compound, space group, system, functional, remark, energy of formation [eV]
BaThP2O8, #15, "neutral vacancy on the P sublattice, 48-atom cell, from the pure elements", hybrid DFT (HSE06), -, 12.7
Ga5N2As3, #5, "neutral vacancy on the Ga sublattice (site 3 of 3), 30-atom cell, from the pure elements", PET-OMat-S (machine-learned potential), -, 3.1
Ga3P2As, #186, "neutral vacancy on the As sublattice, 36-atom cell, from the pure elements", DFT (LDA), doubtful: it includes the strain energy of another functional's geometry, 3.3
Hf6MoAl, #12, "neutral Al on the Hf site (12-fold site), 32-atom cell, from the pure elements", DFT (r2SCAN), -, -0.5